Calculated properties

Compound & Space group & System & Theory & Remark & Result \\
\hline
Mo & Im-3m & free-standing 0.86 nm diameter [111] nanowire, 10 atoms per repeat & RPBE on rescaled r2SCAN geometries & functionals differ widely on its moments & g(EF), electronic density of states per atom at the Fermi level 1.47 states/(eV atom) \\
cubic ZrN (zirconium nitride) & Fm-3m, #225 & O randomly substituted for N, 12.0 defects per 100 lattice sites, i.e. 24% of the N sublattice & r2SCAN on PBEsol geometries & - & g(EF), electronic density of states per atom at the Fermi level 0.32 states/(eV atom) \\
tetragonal Mo2N (molybdenum nitride) & I4_1/amd, #141 & isolated [100] nanowire with a diameter of 0.57 nm, made, 9 atoms per unit cell, composition Mo6N3 & DFT (r2SCAN) & partly reconstructed from the ideal cut; magnetic here, unlike the bulk, perhaps spuriously & N(EF) (with broadening, EF within the gap) 0.0236 states/(eV atom) \\
CuAl2 & I4/mcm & antisite disorder, long-range order parameter 0.74, where 1 is ordered and 0 random & LDA on PBEsol geometries & - & g(EF), electronic density of states per atom at the Fermi level 0.33 states/(eV atom); energy per atom relative to the perfect crystal 0.071 eV atom⁻¹ \\
cubic Ta & Im-3m, #229 & Al randomly substituted for Ta, 6.0 defects per 100 lattice sites & LDA on PBEsol geometries & - & g(EF), electronic density of states per atom at the Fermi level 1.1 states/(eV atom) \\
cubic Ag & Fm-3m, #225 & isolated [111] nanowire with a diameter of 1.31 nm, made, 55 atoms per unit cell & DFT (r2SCAN) & - & g(EF), electronic density of states per atom at the Fermi level 0.292 states/(eV atom) \\
cubic PtAl intermetallic & P2_13, #198 & isolated [110] nanowire with a diameter of 0.61 nm, made, 14 atoms per unit cell, composition Al7Pt7 & RPBE on rescaled r2SCAN geometries & partly reconstructed from the ideal cut & g(EF), electronic density of states per atom at the Fermi level 0.486 states/(eV atom) \\
cubic RhSi (rhodium silicide) & P2_13, #198 & isolated [110] nanowire with a diameter of 0.59 nm, made, 14 atoms per unit cell, composition Rh7Si7 & PBEsol + non-self-consistent spin-orbit coupling on rescaled r2SCAN geometries & - & g(EF), electronic density of states per atom at the Fermi level 0.656 states/(eV atom) \\
orthorhombic PtSi (platinum silicide) & Pnma, #62 & unsupported (010) film with a thickness of 0.18 nm, made, thickness of 1 atomic plane & RPBE on rescaled r2SCAN geometries & as cut, the layer is separate chains rather than a bonded sheet; partly reconstructed from the ideal cut & N(EF) (with broadening, EF within the gap) 0.189 states/(eV atom) \\
TaN & Fm-3m & randomly placed C atoms on N sites, 5.8 per 100 lattice sites, or 12% of the N sites & DFT (PBEsol) & the perfect host distorts too & g(EF), electronic density of states per atom at the Fermi level 0.32 states/(eV atom) \\
cubic CoAl intermetallic & Pm-3m, #221 & unsupported (110) film with a thickness of 0.8 nm, made, 4 atomic layers thick, top surface covered by an ordered hydrogen overlayer at 8.9 atoms nm⁻² & RPBE on rescaled PBEsol geometries & - & N(EF) per atom of the conductor 0.747 states/(eV atom) \\
cubic OsSi (osmium silicide) & Pm-3m, #221 & Si randomly substituted for Os, 6.1 defects per 100 lattice sites, i.e. 12% of the Os sublattice & r2SCAN on PBEsol geometries & many defects may have changed form on relaxing & g(EF), electronic density of states per atom at the Fermi level 0.19 states/(eV atom) \\